Simulation summary

When the (100) surface of SrIrCoB2 (I-4m2) (3.7 Å film) is calculated with PBEsol (remark: doubtful), the DOS within ~0.2 eV of EF is 0.563 states/eV per atom.
When the (010) surface of Sr3Ga4 (Immm) (9.4 Å film) is calculated with PBEsol, the DOS within ~0.2 eV of EF is 0.736 states/eV per atom.
When Sn2Te3 (R-3m, #166) is calculated with MS1, the DOS within ~0.2 eV of EF is 0.499 states/eV per atom.
We ran r2SCAN+rVV10 on Pd3Te2(0001) (R32, #155) (5.3 Å film) and found that its DOS within ~0.2 eV of EF is 0.749 states/eV per atom.
We ran PBEsol on Hf4Mn (I4/m) and found that its DOS within ~0.2 eV of EF is 0.950 states/eV per atom.
We ran v2-sregTM on CaMgPt2Al(100) (I-4m2, #119) (12.3 Å film) and found that its DOS within ~0.2 eV of EF is 0.389 states/eV per atom.
When Ta6RhPt5(001) (Immm, #71) (11.8 Å film) is calculated with HISS, the DOS within ~0.2 eV of EF is 0.629 states/eV per atom.
We ran TM on ScPtPdIn (F-43m, #216) and found that its DOS within ~0.2 eV of EF is 0.473 states/eV per atom and its average Fermi velocity is 6.656 10⁵ m/s.
We ran LDA on the (110) surface of SrCaAg (C2/m) (12.1 Å film) and found that its DOS within ~0.2 eV of EF is 0.679 states/eV per atom.
We ran HSE06 on AuCu2Sn4 (R-3m, #166) and found that its DOS within ~0.2 eV of EF is 0.336 states/eV per atom.
We ran vdW-DF2 on La2PtSe (P6_3/mmc, #194) and found that its DOS within ~0.2 eV of EF is 0.508 states/eV per atom.
We ran PBEsol on TiMo8(010) (C2/m, #12) (8.8 Å film) and found that its DOS within ~0.2 eV of EF is 0.867 states/eV per atom.
When Mg2Ir3Zn6(001) (C2/m, #12) (9.5 Å film) is calculated with HSE06, the DOS within ~0.2 eV of EF is 0.268 states/eV per atom.
We ran HSE06 on ZrAu (P4/mmm) and found that its DOS within ~0.2 eV of EF is 0.884 states/eV per atom and its average Fermi velocity is 6.191 10⁵ m/s.
We ran rMS-RPBEl on BaZn2AlSn(100) (I4mm, #107) (11.5 Å film) and found that its DOS within ~0.2 eV of EF is 0.340 states/eV per atom.
We ran r2SCAN+rVV10 on Mn3Ga4(10-11) (R-3m, #166) (10.6 Å film) and found that its DOS within ~0.2 eV of EF is 0.487 states/eV per atom, its spin polarisation in the vicinity of the Fermi level is -25.67 % and its maximum local spin moment is 4.002 μ_B.
When PdNiSn (P-62m) is calculated with PBEsol, the DOS within ~0.2 eV of EF is 0.307 states/eV per atom.
When Zr4N3(100) (I4/mmm, #139) (6.8 Å film) is calculated with HSEsol, the DOS within ~0.2 eV of EF is 0.358 states/eV per atom.
We ran r²SCAN on the (100) surface of Zr2AuAg (I4/mmm) (6.3 Å film) (remark: doubtful) and found that its DOS within ~0.2 eV of EF is 1.147 states/eV per atom.
When Pt3Cu4 (I4/mmm, #139) is calculated with HISS, the DOS within ~0.2 eV of EF is 0.296 states/eV per atom.
When Ti3Cu2O(001) (P4_132, #213) (6.6 Å film) is calculated with r²SCAN, the DOS within ~0.2 eV of EF is 0.955 states/eV per atom.
We ran rev-vdW-DF2 on AuSb(11-20) (R-3m, #166) (4.1 Å film) and found that its DOS within ~0.2 eV of EF is 0.302 states/eV per atom.
When YRh2GaSi(100) (P4/nmm, #129) (8.1 Å film) is calculated with LDA (remark: doubtful), the DOS within ~0.2 eV of EF is 0.548 states/eV per atom.
We ran r2SCAN+D3(BJ)-ATM on ScCuB (Cmcm, #63) and found that its DOS within ~0.2 eV of EF is 0.321 states/eV per atom.